Compound  Space group  Method  Result
cubic TaNi4Ga  F-43m  PET-OMat-S (machine-learned potential)  isotropic shear modulus μ (Hill approximation) 71.06 GPa; Young's modulus (Voigt–Reuss–Hill average) 190.2 GPa; elastic tensor component C11 257.8 GPa; elastic tensor component C12 166.0 GPa; elastic tensor component C44 95.25 GPa; Hill-averaged Poisson ratio 0.339
HfRhPt  P63/mmc  PET-MAD-S 1.6 (machine-learned potential)  isotropic shear modulus μ (Hill approximation) 56.49 GPa; Young's modulus (Voigt–Reuss–Hill average) 154.8 GPa; elastic tensor component C11 303.4 GPa; elastic tensor component C12 167.3 GPa; elastic tensor component C13 124.7 GPa; elastic tensor component C33 345.7 GPa
Ti4GaPb  P-6m2  PET-MAD-S 1.6 (machine-learned potential)  isotropic shear modulus μ (Hill approximation) 50.51 GPa; Young's modulus (Voigt–Reuss–Hill average) 131.1 GPa; elastic tensor component C11 189.5 GPa; elastic tensor component C12 106.4 GPa; elastic tensor component C13 42.36 GPa; elastic tensor component C33 211.9 GPa
tetragonal Ca2Li2SeTeF2  P4mm  SevenNet-0 (machine-learned potential)  isotropic shear modulus μ (Hill approximation) 20.28 GPa; Young's modulus (Voigt–Reuss–Hill average) 52.97 GPa; elastic tensor component C11 80.00 GPa; elastic tensor component C12 26.36 GPa; elastic tensor component C13 31.16 GPa; elastic tensor component C33 72.17 GPa
tetragonal YMn2Ga2C  P4/mmm  MACE-MPA-0 (machine-learned potential)  isotropic shear modulus μ (Hill approximation) 78.39 GPa; Young's modulus (Voigt–Reuss–Hill average) 193.2 GPa; elastic tensor component C11 244.8 GPa; elastic tensor component C12 75.83 GPa; elastic tensor component C13 67.00 GPa; elastic tensor component C33 184.7 GPa
orthorhombic LaYGaSn  Amm2  MACE-MPA-0 (machine-learned potential)  isotropic shear modulus μ (Hill approximation) 32.38 GPa; Young's modulus (Voigt–Reuss–Hill average) 80.43 GPa; Hill-averaged Poisson ratio 0.242; vL (polycrystal) 3.928 km s⁻¹; speed of sound (shear waves, polycrystal) 2.292 km s⁻¹; θD from the mean sound velocity 249.1 K
orthorhombic Ag2PdPt5  Amm2  EAM (force field)  isotropic shear modulus μ (Hill approximation) 57.81 GPa; Young's modulus (Voigt–Reuss–Hill average) 160.2 GPa; highest Γ-point phonon frequency of the simulation cell 209.6 cm⁻¹; mixing energy relative to Ag3Pt5 and Pd3Pt5 in the Amm2 structure 0.623 meV/atom; Hill-averaged Poisson ratio 0.385; vL (polycrystal) 4.176 km s⁻¹
NaLi2V3O6  Cm  PET-OMAD-S (machine-learned potential)  isotropic shear modulus μ (Hill approximation) 110.7 GPa; Young's modulus (Voigt–Reuss–Hill average) 270.6 GPa; Hill-averaged Poisson ratio 0.222; vL (polycrystal) 8.212 km s⁻¹; speed of sound (shear waves, polycrystal) 4.907 km s⁻¹; θD from the mean sound velocity 789.1 K